* Li4(BH4)Cl3 (Cc): PBEsol largest transverse piezoelectric stress coefficient e31,f of a film clamped in plane 0.48 C/m2, largest ratio of the squared effective piezoelectric coefficient e31,f to the absolute permittivity 3.7 GPa
* KBH4 (F-43m): PBEsol largest transverse piezoelectric stress coefficient e31,f of a film clamped in plane 0.16 C/m2, largest ratio of the squared effective piezoelectric coefficient e31,f to the absolute permittivity 0.7 GPa